Formula & Symmetry & System & Method & Average volume per atom [A^3/atom] \\
\hline
InTe2 & No. 164 & +1% (001) biaxial strain & PET-MAD-S 1.6 (machine-learned potential) & 31.1 \\
Nb2GaCo3 & P63/mmc & - & DFT-PBEsol & 12.9 \\
CrHfN3Nb & No. 107 & - & DFT-PBE & 10.7 \\
Cd2ClP & No. 156 & - & optB88-vdW & 28.4 \\
GaAl2As3 & Imm2 & +2% biaxial strain in the (001) plane & DFT-PBEsol & 23.4 \\
HfO8Zr3 & No. 1 & ε_[001] = +1.5%, uniaxial & MACE-MPA-0+D3(BJ) (machine-learned potential) & 12.0 \\
AuCuNi4Sn2 & No. 166 & - & DFT-PBE & 14.2 \\
TaNb3As2P2 & Pmm2 & - & DFT-PBE & 16.9 \\